First-principles data

Task: estimate the DD-PBE0 on HSE06 geometries result for the vacancy-Mg pair (V(P)–Mg(Ga)) in cubic GaP (charge -1, spin 1/2, about Cs symmetry, nucleus: Mg with 3 P at 2.52 to 2.55 Å, part of the defect, 3.28 Å from the atom with the most spin).
Answer: ²⁵Mg quadrupolar coupling constant C_Q 5.21 MHz and spin density integrated over the atom's Voronoi cell 0.047 electrons

Q: What does HSE06 give for the Na-N pair (Na(Mg)–N(O)) in cubic MgO in Fm-3m (charge 0, spin 1, about C2v symmetry, nucleus: Mg with 5 O at 1.99 to 2.09 Å and 1 N at 2.19 Å, 2.19 Å from the atom with the most spin)?
A: The ²⁵Mg quadrupolar coupling constant C_Q is 2.70 MHz, the asymmetry parameter η is 0.11, the spin density integrated over the atom's Voronoi cell is 0.026 electrons, the l = 1 component of the spin population in the atom's PAW sphere is 0.004 electrons and the integrated d spin density inside the atomic PAW sphere is 0.004 electrons.

Q: What does HSE06 give for the P-Mg pair (P(C)–Mg(Si)) in 4H-SiC in P63mc (4H polytype, charge +2, spin 3/2, on the quasi-cubic site of C and the quasi-cubic site of Si, about C3v symmetry, nucleus: Mg with 4 C at 2.09 to 2.36 Å and 1 P at 2.39 Å, part of the defect, 2.09 Å from the atom with the most spin)?
A: The ²⁵Mg quadrupolar coupling constant C_Q is 1.48 MHz, the asymmetry parameter η is 0.00, the spin density integrated over the atom's Voronoi cell is 0.151 electrons, the local s-channel spin population (PAW-sphere projection) is 0.007 electrons, the l = 1 component of the spin population in the atom's PAW sphere is 0.041 electrons and the integrated d spin density inside the atomic PAW sphere is 0.022 electrons.

Task: estimate the PBEsol on HSE06 geometries result for the Y-Mg pair (Y(Al)–Mg(Al)) in sapphire (Al2O3) (charge 0, spin 1/2, about C1 symmetry, nucleus: Mg with 6 O at 1.90 to 2.30 Å, part of the defect, 2.3 Å from the atom with the most spin).
Answer: ²⁵Mg quadrupolar coupling constant C_Q 8.00 MHz and spin density integrated over the atom's Voronoi cell 0.000 electrons

Q: What does DD-PBE0 on HSE06 geometries give for the Ta-Mg pair (Ta(Hf)–Mg(Hf)) in ordered Hf0.5Zr0.5O2 in Pc (polar orthorhombic phase, Hf and Zr in alternate (001) planes, charge -2, spin 1/2, about C1 symmetry, nucleus: Mg with 6 O at 2.07 to 2.30 Å, part of the defect, 3.59 Å from the atom with the most spin) (remark: the sign means little, as η is near 1)?
A: The ²⁵Mg quadrupolar coupling constant C_Q is -5.05 MHz.